Computed values

## CCr₄OZn₂ (P3̄m1, No. 164)
HSE06 results
remark: not the ground state; doubtful
atomic volume: 10.6 Å3/atom

## Mo₅Ni₂Ru₃ (Cm, No. 8), at 10 GPa
PBEsol results
atomic volume: 13.3 Å3/atom